{"formula": "trigonal Zr₈MnCu", "sg": "P3̄m1", "xc": "r2SCAN", "magnetic moment [μB per atom]": 0.00}
{"formula": "orthorhombic Sc₃SiS₂", "sg": "Cmcm", "xc": "r2SCAN", "magnetic moment [μB per atom]": 0.00}
{"formula": "hexagonal YHgIn", "sg": "P6₃mc", "xc": "r2SCAN", "magnetic moment [μB per atom]": 0.00}
{"formula": "tetragonal Y₄ThN₄", "sg": "I4/m", "xc": "r2SCAN", "magnetic moment [μB per atom]": 0.00}
{"formula": "CePtZn", "sg": "Pnma", "xc": "r2SCAN", "remark": "the magnetic order is undecided", "magnetic moment [μB per atom]": 0.34}
{"formula": "Ca3Pt2Al", "sg": "Fd-3m", "xc": "r2SCAN", "magnetic moment [μB per atom]": 0.08}
{"formula": "cubic Mg₃₂Si₁₅As", "sg": "Im3̄m", "xc": "r2SCANh", "magnetic moment [μB per atom]": 0.00}
{"formula": "monoclinic Au₂In₂TeS₃", "sg": "C2", "xc": "r2SCAN", "magnetic moment [μB per atom]": 0.00}
{"formula": "orthorhombic Ag₅SiO₄", "sg": "Pnnm", "xc": "HSE06", "magnetic moment [μB per atom]": 0.00}
{"formula": "hexagonal CeMgCu₂", "sg": "P6₃/mmc", "xc": "r2SCAN", "remark": "the magnetic order is undecided", "magnetic moment [μB per atom]": 0.00}
{"formula": "trigonal Ca₇MgTi₈Te₈O₄₈", "sg": "P312", "xc": "r2SCANh", "magnetic moment [μB per atom]": 0.00}
{"formula": "β-PrZnPO", "xc": "r2SCAN", "remark": "4f moments left out", "magnetic moment [μB per atom]": 0.00}
{"formula": "YAgS2", "sg": "R3m", "xc": "HSE06", "magnetic moment [μB per atom]": 0.00}
{"formula": "monoclinic AgIn₂SbTe₂", "sg": "Cm", "xc": "HSE06", "magnetic moment [μB per atom]": 0.00}
{"formula": "orthorhombic Pm₂Se₃", "sg": "Pnma", "xc": "r2SCAN", "remark": "4f moments left out", "magnetic moment [μB per atom]": 0.00}
{"formula": "monoclinic La₄Y₁₁S₂₂", "sg": "C2/m", "xc": "r2SCAN+rVV10", "magnetic moment [μB per atom]": 0.00}